DFT results

According to MACE-MPA-0 (machine-learned potential), the (11$\bar{2}$0) face of Cs$_2$PdC$_2$ (cesium palladium carbide) [P$\bar{3}$m1] (8.6 Å thick film) has a surface energy per unit area of 0.28 J m-2.
At the DFT (LDA) level, the (001) surface of MgTa2O6 [P42/mnm] (9.2 Å film) (remark: doubtful: it includes the strain energy of another functional's geometry) shows a surface energy per unit area of 2.51 J m-2.
At the AM05 level, the (11$\bar{2}$0) face of Ru-Ni compound Ru$_2$Ni [P$\bar{3}$m1] (6.6 Å thick film) shows a surface energy per unit area of 3.10 J m-2.
At the DFT-r2SCAN level, the (010) face of IrPtSi$_2$ (iridium platinum silicide) [P2$_1$/m] (7.2 Å thick film) (remark: doubtful: it includes the strain energy of another functional's geometry) shows a surface energy per unit area of 2.02 J m-2.
At the DFT-PBEsol level, HfZr$_2$CN$_2$(10$\bar{1}$0) [P$\bar{3}$m1] (8.4 Å thick film) shows a surface energy per unit area of 2.96 J m-2.
According to DFT-r2SCAN, the (100) face of TiFeB$_2$ (titanium iron boride) [Pmn2$_1$] (9.1 Å thick film) (remark: not the ground state; doubtful: it includes the strain energy of another functional's geometry) has a surface energy per unit area of 3.40 J m-2.
At the DFT-PBEsol level, the (10-10) surface of CaGa2 [P63/mmc] (11.5 Å film) (remark: doubtful: the cells may differ in a second way, such as a distortion that only some of them made, so their differences needn't come from the stated change) shows a surface energy per unit area of 1.29 J m-2.
According to DFT-PBE, the (11$\bar{2}$0) face of Au-Cu-Sn compound AuCuSn$_2$ [P$\bar{3}$m1] (4.3 Å thick film) has a surface energy per unit area of 0.61 J m-2.
At the DFT-PBE level, the (100) face of TiSnO$_4$ (titanium tin oxide) [I$\bar{4}$m2] (7.7 Å thick film) (remark: doubtful: it includes the strain energy of another functional's geometry) shows a surface energy per unit area of 0.59 J m-2.
At the r2SCAN+rVV10 level, the (11$\bar{2}$0) face of Fe-Co-Ni compound Fe$_3$Co$_2$Ni [P$\bar{3}$m1] (6.0 Å thick film) (remark: doubtful: it includes the strain energy of another functional's geometry) shows a surface energy per unit area of 2.58 J m-2.
According to DFT-r2SCAN, TiO$_2$-II(010) (8.4 Å thick film) has a surface energy per unit area of 1.13 J m-2. Measurements on TiO2 (rutile, P42/mnm) find a mean surface energy of 2.2 J/m² (anhydrous surface).
According to DFT-PBE, Co(001) [Fm$\bar{3}$m] (14.1 Å thick film) has a surface energy per unit area of 2.49 J m-2. Experimentally, Co (Fm-3m) has a mean surface energy of 1.95 J/m² (solid at melting point).
According to SevenNet-l3i5 (machine-learned potential), Nb$_3$CN$_2$(11$\bar{2}$0) [P$\bar{6}$m2] (7.5 Å thick film) has a surface energy per unit area of 2.58 J m-2.
At the DFT-PBE level, the (100) face of Cu$_2$ZnPbS$_4$ (copper zinc lead sulfide) [I$\bar{4}$] (11.1 Å thick film) shows a surface energy per unit area of 0.47 J m-2.
At the MACE-MPA-0 (machine-learned potential) level, GeSc$_2$Se$_2$Te$_2$(100) [Imm2] (5.6 Å thick film) shows a surface energy per unit area of 0.10 J m-2.
At the MACE-MPA-0 (machine-learned potential) level, FeTeS(001) [P2$_1$/c] (8.9 Å thick film) shows a surface energy per unit area of 0.28 J m-2.